Simulation summary

Task: estimate the r2SCAN meta-GGA result for yttrium silver antimonide (YAgSb2) (P4/nmm, no. 129).
Answer: magnetization M 0.00 μ_B/atom

Q: What does DFT (PBE) give for Ag2FeSnS4 (I-42m)?
A: The ρ is 4.65 g/cm3, the E_hull (compound itself excluded from the hull) is 87 meV per atom and the energy of cohesion is 3.43 eV/atom.
Measurements on Ag2FeSnS4 (I-42m) find a density of 4.77 g/cm³ (hocartite, tetragonal).